First-principles data

SCAN gives MoNbW2 (space group Pm, monoclinic) (at 6 GPa) a theoretical electronic band gap of 0.00 eV.
r²SCAN gives O6Pb2TiZr (space group Fm-3m, cubic) a theoretical E_g (direct) of 2.907 eV.
GFN1-xTB (tight binding) gives Ag3BrCl2 (space group I4/mmm, tetragonal) (remark: without LO-TO splitting) a maximum zone-center phonon frequency (no LO-TO splitting) of 191 1/cm.
MACE-MPA-0 (machine-learned potential) gives SmGd (space group P63/mmc) a wavenumber of the lowest-lying optical phonon at the Brillouin zone centre (negative if imaginary) of 41.86 1/cm.